[ωB97M-V//ωB97X-D3(BJ)] gaseous BCl2(OPh), name: dichloro(phenoxy)borane: B 2p contribution to the orbital occupied by the extra electron at the optimized anion geometry = 38 %, B 2s contribution to the orbital occupied by the extra electron at the optimized anion geometry = 19 %, Cl 3p contribution to the orbital occupied by the extra electron at the optimized anion geometry = 18 %, O 2p contribution to the orbital occupied by the extra electron at the optimized anion geometry = 6 %, C 2p contribution to the orbital occupied by the extra electron at the optimized anion geometry = 5 %, fraction of the relaxed anion's excess-electron orbital outside the occupied free-atom shells = 14 %
[r2SCAN+rVV10 on rescaled PBEsol geometries] tungsten disilicide, step along [1-10] on the (110) surface, C11b structure, unreconstructed, one layer high, from the vicinal (2 2 -1) surface with terraces 15.6 Å wide, third lowest-energy edge termination in PBEsol at midway chemical potentials, whose least coordinated atom is W with 5 neighbours, with 1 fewer Si atom per period than the crystal and its terraces would have (remark: such dipoles came out smaller than the few measured ones): step dipole moment per repeat unit (positive when it reduces the work function) = 0.387 D
[harmonic transition-state theory on RPBE//rev-vdW-DF2] reaction AlCpCl* → AlCl* + (Cp)* on Al/Ir-terminated IrAl(110): log10 of the forward rate constant in s⁻¹ at 200 °C = 9.6, log10 of the forward rate constant in s⁻¹ at 300 °C = 10.3, log10 of the forward rate constant in s⁻¹ at 400 °C = 10.8, log10 of the reverse rate coefficient in s⁻¹ per surface site at 300 °C, for unit coverages of the reacting species = 9.8
[r2SCAN-D4/SMD//B3LYP-D4 with 12 explicit outer waters] aqueous-phase dissociation according to [Cu(H2O)4]⁺ ⇄ H⁺ + [Cu(OH)(H2O)] + 2 H2O (remark: the same calculation in ωB97M-V/SMD missed its lab check; the method's mean absolute error on like measurements is 2.6 log units): pK_a at 25 °C = 3.7
[r2SCAN+rVV10//rev-vdW-DF2] reaction Ir(acac)(CO)* → Ir(acac)* + CO* on Si-terminated IrSi(011) (axes b < a < c), acac: acetylacetonate (remark: the same calculation in rev-vdW-DF2 missed its lab check; the barrier may be far too high, as the path may not begin at the reactant's lowest pose): ETS − EIS, with the adsorbed reactant as initial state = 2.20 eV
[rev-vdW-DF2] SiF4 adsorbed on Si-terminated hexagonal MoSi2(10-11): length of the longest F-Si bond within the adsorbed species = 1.58 Å
[r2SCAN on r2SCAN+rVV10 geometries] uncovered (111) face of platinum, C atom (in C9H9O3Ru; bonded to 2 H, C and Ru; C-C 1.43 Å, C-Ru 2.18 Å) of the adsorbed product of the step Ru(dmbd)(CO)3 → C9H9O3Ru* + H* (Ru(dmbd)(CO)3 dissociates at a C-H bond of one of the diene's methyls; dmbd = 2,3-dimethylbutadiene), coverage 0.94 per nm² (remark: the program warned about the relaxation's electronic state; the product may have lower forms): ground-state partial charge on C from Bader analysis = -0.11 e
[one-shot HSE06 on r2SCAN+rVV10 orbitals and geometries] free-standing (010) slab of monoclinic (P21/c) ZrO2 with 12 cation layers, bare (remark: not checked against measurements): E_surf (mean of both faces) = 1.32 J/m², relative energy ΔE referenced to monoclinic P21/c bulk = 184.0 meV per cation